{"formula": "Sc3GaC", "sg": "Pm-3m", "case": "r2SCAN-relaxed structure", "xc": "r2SCAN+SOC + Boltzmann transport with a constant mean free path", "remark": "the same calculation in r2SCAN missed its lab check; its Fermi surface is small, so slight doping could change this greatly", "1/(e·abs(mean R_H)) at 295 K [×10²² cm⁻³]": 0.0397, "carrier Hall mobility normalised to a mean free path of 1 nm at 295 K [cm²/Vs]": 6.20}